DFT results

We ran MACE-MPA-0 (machine-learned potential) on hexagonal Zn3Al [No. 187] and found that its lowest Γ-point phonon frequency excluding acoustic modes (imaginary reported as negative) is 40.44 cm-1. We ran rVV10 on rhombohedral ordered Sn0.4Ge0.6Se0.2Te0.8 [No. 160] ((11-20)-plane biaxial strain: -0.8%) and found that its lowest Γ-point phonon frequency excluding acoustic modes (imaginary reported as negative) is 31.03 cm-1. We ran DFT (r2SCAN) on orthorhombic Sc2ZrN3 [No. 71] (uniaxial strain ε = -1% along [010]) and found that its lowest Γ-point phonon frequency excluding acoustic modes (imaginary reported as negative) is 212.1 cm-1. When TiNb2Mn [Immm] is calculated with MACE-MPA-0 (machine-learned potential), the lowest Γ-point phonon frequency excluding acoustic modes (imaginary reported as negative) is 148.6 cm-1. When MgTi2Pt2 [Immm] is calculated with PET-OMat-S (machine-learned potential), the lowest Γ-point phonon frequency excluding acoustic modes (imaginary reported as negative) is 89.29 cm-1. We ran HISS on hexagonal MnO [No. 186] (same cell size and shape as CdO) and found that its lowest Γ-point phonon frequency excluding acoustic modes (imaginary reported as negative) is 116.4 cm-1. When monoclinic ordered CdS0.25Se0.75 [No. 6] (+1.6% (001) biaxial strain, out-of-plane dimension fixed) is calculated with PET-OMat-S (machine-learned potential), the lowest Γ-point phonon frequency excluding acoustic modes (imaginary reported as negative) is 38.46 cm-1. When tetragonal Ag2Pt5 [No. 139] is calculated with DFT-PBEsol, the lowest Γ-point phonon frequency excluding acoustic modes (imaginary reported as negative) is 43.34 cm-1. When tetragonal VSbO5 [No. 129] is calculated with PBEsol+U+D3(BJ)-ATM (remark: doubtful: it relaxed to a cell whose proportions differ from the given one's by over 8%), the lowest Γ-point phonon frequency excluding acoustic modes (imaginary reported as negative) is -100.6 cm-1, the average ε_∞ is 5.420 and the isotropically averaged refractive index n(λ → ∞) is 2.328. We ran MACE-MPA-0 (machine-learned potential) on monoclinic MgV2O6 [No. 12] and found that its lowest Γ-point phonon frequency excluding acoustic modes (imaginary reported as negative) is 79.13 cm-1. We ran optB88-vdW on rhombohedral ordered Ca0.5Sr0.5S0.5Te0.5 [No. 160] and found that its lowest Γ-point phonon frequency excluding acoustic modes (imaginary reported as negative) is 108.2 cm-1. We ran r2SCAN+D3(BJ) on β-InSe (uniaxial strain ε = +0.5% along [11-20]) and found that its lowest Γ-point phonon frequency excluding acoustic modes (imaginary reported as negative) is 16.65 cm-1. We ran r2SCAN+D4 on Ba2MgF6 [P-3m1] and found that its lowest Γ-point phonon frequency excluding acoustic modes (imaginary reported as negative) is 42.74 cm-1, its average ε_∞ is 2.461, its isotropically averaged refractive index n(λ → ∞) is 1.569 and its n_e − n_o is 0.005. We ran DFT (r2SCAN) on rhombohedral ordered ZnAl1.5In0.5O4 [No. 166] and found that its lowest Γ-point phonon frequency excluding acoustic modes (imaginary reported as negative) is 140.6 cm-1, its average ε_∞ is 3.486, its isotropically averaged refractive index n(λ → ∞) is 1.867 and its n_e − n_o is 0.079. We ran hybrid DFT (HSE06) on orthorhombic InPO4 [No. 65] (remark: doubtful: two programs disagree under PBEsol) and found that its lowest Γ-point phonon frequency excluding acoustic modes (imaginary reported as negative) is 35.71 cm-1. When rhombohedral CaMgBiBr [No. 166] (same cell size and shape as CaMgBiI) is calculated with rVV10, the lowest Γ-point phonon frequency excluding acoustic modes (imaginary reported as negative) is 31.12 cm-1.